Calculated properties

When the (11-20) facet of La2CoSi (lanthanum cobalt silicide) (R3m) (t_film = 4.0 Å) is calculated with r²SCAN, the mean distance to the closest neighbouring atom is 2.360 Å, the film thickness t from the outermost nuclear positions is 2.589 Å and the minimum nearest-neighbour distance is 2.176 Å. When AuAg4 intermetallic (I4/m) is calculated with GGA-PBEsol, the C33 is 153.5 GPa, the C44 is 51.16 GPa, the polycrystalline Poisson's ratio ν (Hill average) is 0.378, the longitudinal sound velocity vl (polycrystalline) is 3.738 km/s, the polycrystalline shear wave velocity is 1.656 km/s and the elastic Debye temperature θD is 217.7 K. When Ba6In4O10TeSe (I4/mmm) is calculated with GGA-PBEsol, the E_mix (ref. Ba3In2O5Se and Ba3In2O5Te, both P4/mmm) is 3.112 meV/atom. When Se-site Cl (ClSe) in Sc5CSe4 (I4/m) (1 of 12 replaced) is calculated with r2SCAN-L, the density of electronic states g(E) within roughly 0.4 eV on either side of the Fermi level is 0.508 states/eV per atom. We ran optPBE-vdW on the (001) facet of BaCaSn intermetallic (Pnma) (t_film = 19.1 Å) and found that its computed band gap Eg is 0.25 eV. We ran HSE on the (10-11) facet of V2Pd2C (vanadium palladium carbide) (R-3m) (t_film = 7.3 Å) and found that its work function Φ is 4.28 eV. We ran HSE on the (010) facet of CsHgBrI2 (P21/m) (t_film = 16.8 Å) and found that its computed band gap Eg is 3.35 eV. We ran HSEsol on the (001) facet of Sr2SnS3 (strontium tin sulfide) (C2/c) (t_film = 15.9 Å) and found that its computed band gap Eg is 2.48 eV. When a (010) film of MoRuNi (about 8 Å thick (on the ordered crystal's own axes), with Ir for the outermost Ni) is calculated with BEEF-vdW, the density of electronic states g(E) within roughly 0.2 eV on either side of the Fermi level is 1.106 states/eV per atom. When a neutral missing Pd atom (VPd) (next to 4 La and 8 Pd) in LaPd6Te2 (lanthanum palladium telluride) (Cm) (36-atom supercell, elemental reference states) is calculated with HSE (remark: doubtful: it includes the strain energy of another functional's geometry), the energy of formation is 1.52 eV. When B-site Al (AlB) in a sheet of AgBSe2 (1 of 8 replaced) is calculated with HISS, the computed widest band gap in the vicinity of the Fermi level is 2.910 eV and the computed HOMO-LUMO gap is 2.910 eV. We ran BEEF-vdW on the (100) facet of SrRu2SiP (I4mm) (t_film = 8.2 Å) and found that its density of electronic states g(E) within roughly 0.2 eV on either side of the Fermi level is 0.589 states/eV per atom. We ran r²SCAN on a neutral missing Al atom (VAl) (12-fold site) in Ti2CoAl2 intermetallic (I4mm) (25-atom supercell) and found that its density of electronic states g(E) within roughly 0.4 eV on either side of the Fermi level is 0.861 states/eV per atom. We ran r²SCAN on a neutral Sr vacancy in SrNi2Ge (P63/mmc) (32-atom cell, from the pure elements) and found that its energy of formation is 2.75 eV. We ran MS-B86bl on ordered Mg0.5Zn0.25Cd0.25S (Cm) and found that its formation enthalpy is -1.03 eV atom⁻¹. When the (11-20) surface of Ca4Ag2InGa (R-3m) (5.2 Å film) is calculated with PET-MAD-S 1.6 (machine-learned potential), the γ_surf is 0.65 J/m2. We ran GGA-PBEsol on the (110) surface of RhAuCu2 (P4/mmm) (5.8 Å film) and found that its work function Φ is 5.11 eV. We ran r2SCAN+SOC on Hf2GaAl3 (R-3m) and found that its density of electronic states g(E) within roughly 0.4 eV on either side of the Fermi level is 0.311 states/eV per atom. We ran AM05 on Pd-site Cu (CuPd) in Mg2YPd intermetallic (Cmcm) (1 of 6 replaced) (remark: doubtful: it includes the strain energy of another functional's geometry) and found that its energy of substitution is 1.37 eV. When ZrAg4 intermetallic (C2/m) is calculated with vdW-DF3-opt2, the V/N is 18.0 Å³/atom. We ran HSE on the (001) facet of PtCu intermetallic (I41/amd) (t_film = 9.5 Å) and found that its computed band gap Eg is 0.00 eV. When the (110) facet of PdNiSb (palladium nickel antimonide) (F-43m) (t_film = 8.3 Å) is calculated with MACE-MPA-0 (machine-learned potential), the γ_surf is 0.92 J/m2. We ran GGA-PBEsol on the (001) facet of AuAlS2 (gold aluminum sulfide) (C2/c) (t_film = 5.8 Å) and found that its ionization potential (IP) is 5.90 eV. We ran r2SCAN+rVV10 on a neutral W interstitial in NbW3Se5Te3 (P3m1) (36-atom cell) and found that its max. displacement of host atoms is 1.579 Å.